Computed values

We ran DFT-HSE06 on a (101)-oriented MgZnPtO₄ surface (Imma, #74) (a half layer of Mg termination above Zn, from the bulk band edges) and found that its electron affinity is 2.23 eV.